crystal; space group; theory; result
RbCrTe2; P-3m1; r2SCAN+rVV10; "electron DOS mass mde 4.8 m₀; effective conduction band density of states (300 K) 2.7e+20 cm⁻³; E(next same-spin CB) − E(lowest CB) 0.20 eV; mh 0.84 m₀; density of states effective mass of holes 1.7 m₀; Nv at room temperature 5.8e+19 cm⁻³"
ThB4O8; C2/c; r2SCAN; "electron DOS mass mde 13 m₀; effective conduction band density of states (300 K) 1.2e+21 cm⁻³; energy distance from the lowest conduction band to the next 0.00 eV; mh 3.2 m₀; density of states effective mass of holes 4.9 m₀; Nv at room temperature 2.7e+20 cm⁻³"
Li3Mg5PbBi3; R3m; r2SCAN+rVV10; "electron DOS mass mde 0.65 m₀; effective conduction band density of states (300 K) 1.3e+19 cm⁻³; energy distance from the lowest conduction band to the next 0.28 eV; mh 0.47 m₀; density of states effective mass of holes 1.2 m₀; Nv at room temperature 3.1e+19 cm⁻³"
Ba3U2VS9; P-3m1; r2SCAN+rVV10; "electron DOS mass mde 3.7 m₀; effective conduction band density of states (300 K) 1.8e+20 cm⁻³; E(next same-spin CB) − E(lowest CB) 0.01 eV; mh 5.9 m₀; density of states effective mass of holes 7.7 m₀; Nv at room temperature 5.4e+20 cm⁻³"